Calculated properties

| Compound | Symmetry | System | Method | Result |
|---|---|---|---|---|
| Sc₂AlSe | R3m | - | MS1 | average DOS within approximately ±0.2 eV of the Fermi level 0.606 states/eV per atom; avg. Fermi velocity v_F 3.213 10⁵ m/s |
| Cu₃Fe₂Co | Pm | at 6 GPa | DFT (PBEsol) | average DOS within approximately ±0.2 eV of the Fermi level 0.880 states/eV per atom; spin polarisation near the Fermi level -51.31 %; largest on-site spin moment 2.329 Bohr magnetons |